First-principles data

| compound | case | functional | remark | φ(r = 0.8 Å) | φ(r = 0.9 Å) | φ(r = 1 Å) | φ(r = 1.1 Å) | φ(r = 1.2 Å) | φ(r = 1.3 Å) |
|---|---|---|---|---|---|---|---|---|---|
| B + Ni system (two neutral atoms in free space) | lowest-lying state found, rV(r)/(Z_1Z_2) in atomic units | scalar-relativistic r2SCAN | not checked against measurements | 0.0185 | 0.0112 | 0.00652 | 0.00331 | 0.00103 | -0.000596 |